compound & space group & system & method & remark & result \\
\hline
Mn3Ni2 & P4/mmm & (110) surface, 7.8 Å film & r2SCAN meta-GGA & doubtful & spin polarisation near the Fermi level -39.52 % \\
trigonal EuMg2Sb2 & P-3m1 & neutral Mg-on-Eu antisite (MgEu), 30-atom cell & DFT (PBEsol) & - & spin polarisation near the Fermi level 95.89 %; net μ_spin per cell 34.96 μ_B; maximum local spin moment 6.890 μ_B \\
cubic TiIrCoAl & F-43m & - & BEEF-vdW & doubtful: the average over energy may be far from the value at the Fermi level itself, and can even change the other way & spin polarisation near the Fermi level 61.10 % \\
(110) cubic HfFePtAl surface & F-43m & 4.4 Å film & r2SCAN meta-GGA & doubtful & spin polarisation near the Fermi level -0.53 % \\
(100) tetragonal CeRh2Ge2 surface & I4/mmm & 4.1 Å film & HISS & doubtful & spin polarisation near the Fermi level -31.93 %; maximum local spin moment 1.003 μ_B \\
(101) tetragonal Hf5Fe4Pd surface & P4/mmm & 9.1 Å film & HSE12s & doubtful & spin polarisation near the Fermi level 6.19 % \\
Cu3Au-type MnPt3 & - & Ni replacing Mn (NiMn), 1 in 8 & r2SCAN meta-GGA & doubtful & spin polarisation near the Fermi level 0.72 %; net μ_spin per cell 31.98 μ_B \\
tetragonal TaMn2Ge & P4/mmm & Hf replacing Ta (HfTa), 1 in 8 & r2SCAN meta-GGA & doubtful: the average over energy may be far from the value at the Fermi level itself, and can even change the other way & spin polarisation near the Fermi level -71.90 % \\
LaCr2Si2C & P4/mmm & neutral La vacancy, 24-atom cell & HSE06 hybrid DFT & - & spin polarisation near the Fermi level 4.85 %; net μ_spin per cell 14.77 μ_B; maximum local spin moment 2.049 μ_B \\
Ca2CoNiN2 & Pmmm & Os substituting for Co, 1 in 4 & r2SCAN meta-GGA & - & spin polarisation near the Fermi level -29.87 %; maximum local spin moment 1.827 μ_B \\
L12 PtNi3 & Pm-3m & As substituting for Pt, 1 in 8 & OFR2 & doubtful: the average over energy may be far from the value at the Fermi level itself, and can even change the other way & spin polarisation near the Fermi level -50.45 % \\
Sc3Ru2Co & C2/m & Fe substituting for Ru, 1 in 8 & r2SCAN meta-GGA & - & spin polarisation near the Fermi level -28.31 %; maximum local spin moment 3.119 μ_B \\